{"formula": "(10-10)-oriented NiInF₆ surface", "sg": "R-3", "case": "4.4 Å film", "xc": "DFT-HSE06", "total magnetic moment per atom [μ_B/atom]": 0.29}
{"formula": "Pt₆NbTi", "sg": "P4/mmm", "xc": "MACE-MPA-0 (machine-learned potential)", "mean atomic volume [Å³/atom]": 15.7}
{"formula": "Al₂NiPt", "case": "(110)-oriented slab, about 8 Å thick, with Fe for the outermost Al", "xc": "DFT-r2SCAN", "total magnetic moment per atom [μ_B/atom]": 0.98}
{"formula": "(1 1 0)-oriented ZrCs₂Cl₄Br₂ surface", "sg": "C2/m", "case": "12.7 Å film", "xc": "DFT-PBEsol", "γ_surf [J m-2]": 0.10}
{"formula": "SnMgO₂", "sg": "Pmm2", "case": "two-dimensional structure, 2 layers", "xc": "DFT-r2SCAN", "remark": "doubtful", "electron affinity (EA) [eV]": 2.01}
{"formula": "(11-20)-oriented AuPd₂Si₄ surface", "sg": "R-3m", "case": "9.7 Å film", "xc": "DFT-HSE06", "calculated band gap [eV]": 0.00}
{"formula": "SrCa3Zn2", "sg": "P4mm", "case": "neutral Ca vacancy (13-fold site), 24-atom cell", "xc": "rev-vdW-DF2", "average DOS within approximately ±0.4 eV of the Fermi level [states/eV per atom]": 0.919}
{"formula": "(10-10)-oriented Cu₂AgSrSb₂ surface", "sg": "P-3m1", "case": "15.2 Å film", "xc": "SOGGA", "workfunction [eV]": 4.32}
{"formula": "HfGeO4", "sg": "I41/a", "case": "Ir substituting for Hf, 1 in 10", "xc": "r²SCAN+rVV10", "calculated maximum bandgap in the neighbourhood of the Fermi energy [eV]": 2.141, "calculated energy gap between occupied and unoccupied states [eV]": 0.695}
{"formula": "Zr2FeSi2", "sg": "C2/m", "case": "(010) surface, 7.7 Å film", "xc": "DFT-PBEsol", "average DOS within approximately ±0.2 eV of the Fermi level [states/eV per atom]": 0.852, "spin polarization near the Fermi level [%]": -3.17, "largest single-site spin moment (m_max) [μ_B]": 1.760}
{"formula": "B₄AsP₃", "sg": "P-43m", "xc": "GFN1-xTB (tight binding)", "compression modulus [GPa]": 159}
{"formula": "ZnCdMgO₃", "sg": "C2/m", "xc": "DFT-HSE06", "calculated maximum bandgap in the neighbourhood of the Fermi energy [eV]": 2.258, "calculated energy gap between occupied and unoccupied states [eV]": 2.258}
{"formula": "Mn6Ge2P", "sg": "P-62m", "case": "(10-10) surface, 10.9 Å film", "xc": "HSEsol", "remark": "doubtful: it includes the strain energy of another functional's geometry", "γ_surf [J m-2]": 1.46}
{"formula": "CdSiAs₂", "sg": "P-4m2", "case": "neutral vacancy on the As sublattice (VAs), 32-atom cell, from the pure elements", "xc": "PET-OMat-S (machine-learned potential)", "E_f [eV]": 0.86}
{"formula": "(1 0 1)-oriented Rb₂TeO₂F₄ surface", "sg": "I4/m", "case": "20.4 Å film", "xc": "DFT-HSE06", "average nearest-neighbor distance ⟨d_NN⟩ [Å]": 2.115, "slab thickness d between the centres of the outermost atoms [Å]": 18.50, "shortest interatomic distance [Å]": 1.797}
{"formula": "Pu₂O₂S", "sg": "P-3m1", "case": "neutral H interstitial (Hᵢ), 30-atom cell", "xc": "DFT-r2SCAN", "net μ_spin per cell [μ_B]": 59, "largest single-site spin moment (m_max) [μ_B]": 4.888}
{"formula": "Pd₃LaS₄", "sg": "Pm-3n", "case": "neutral B interstitial (Bᵢ), 32-atom cell, from the pure elements", "xc": "SG4", "E_f [eV]": 1.94}
{"formula": "La2Rh2Bi", "case": "(100) film, about 8 Å thick (on the ordered crystal's own axes)", "xc": "mBEEF", "workfunction [eV]": 2.94}
{"formula": "MgRh3B", "sg": "Amm2", "case": "neutral Mg-on-Rh antisite (14-fold site), 30-atom cell", "xc": "r²SCAN+SOC", "average DOS within approximately ±0.4 eV of the Fermi level [states/eV per atom]": 0.581}
{"formula": "(10-10)-oriented Ga₄Sc₃Ge₂ surface", "sg": "P-62m", "case": "5.9 Å film", "xc": "DFT-HSE06", "calculated band gap [eV]": 0.00}
{"formula": "(0 0 1)-oriented Pt₂Co surface", "sg": "Cmcm", "case": "5.7 Å film", "xc": "DFT-PBEsol", "γ_surf [J m-2]": 2.50}
{"formula": "CrSCl", "sg": "Pmmn", "case": "two-dimensional structure, 1 layer", "xc": "vdW-DF", "cleaving energy [J m-2]": 0.33}
{"formula": "CoIr₈", "sg": "I4/mmm", "case": "neutral vacancy on the Ir sublattice (VIr) (next to 2 Co and 10 Ir), 27-atom cell", "xc": "DFT-PBEsol", "average DOS within approximately ±0.4 eV of the Fermi level [states/eV per atom]": 1.113, "spin polarization near the Fermi level [%]": -1.48, "net μ_spin per cell [μ_B]": 1.777, "largest single-site spin moment (m_max) [μ_B]": 0.924}
{"formula": "NiCeB₄", "sg": "I4/mmm", "case": "neutral vacancy on the B sublattice (VB) (4-fold site), 24-atom cell", "xc": "WC", "average DOS within approximately ±0.4 eV of the Fermi level [states/eV per atom]": 0.971}
{"formula": "(1 0 0)-oriented AuNaSe₂ surface", "sg": "P2₁/c", "case": "13.6 Å film", "xc": "r²SCAN+SOC", "remark": "doubtful: it includes the strain energy of another functional's geometry", "γ_surf [J m-2]": 0.30}
{"formula": "Ti6MoWFe4", "sg": "I4/mmm", "xc": "DFT-r2SCAN", "average DOS within approximately ±0.4 eV of the Fermi level [states/eV per atom]": 0.612, "Ti₃MoFe₂–Ti₃WFe₂ mixing energy (P4/mmm endmembers as reference) [meV per atom]": 2.507}
{"formula": "Zn₃AuAgRh", "sg": "I4/mmm", "xc": "DFT-PBEsol", "ΔE_f [eV per atom]": -0.26}
{"formula": "CoScCa₃O₆", "sg": "R-3c", "case": "Co-site Zn (ZnCo), 1 in 4", "xc": "SCAN+rVV10", "net μ_spin per cell [μ_B]": 1, "largest single-site spin moment (m_max) [μ_B]": 0.227}
{"formula": "CuUGe", "sg": "P-6m2", "xc": "DFT-PBEsol", "total magnetic moment per atom [μ_B/atom]": 0.86}
{"formula": "HgCd₃BeS₅", "sg": "P1", "xc": "DFT-HSE06", "calculated band gap [eV]": 2.20}
{"formula": "(1 0 0)-oriented CdCs₂AsH surface", "sg": "P2₁/m", "case": "7.2 Å film", "xc": "DFT-r2SCAN", "IP [eV]": 2.23}
{"formula": "TaLaO₄", "sg": "I4₁/a", "xc": "rSCAN", "remark": "doubtful: it includes the strain energy of another functional's geometry", "ΔE_f [eV per atom]": -3.56}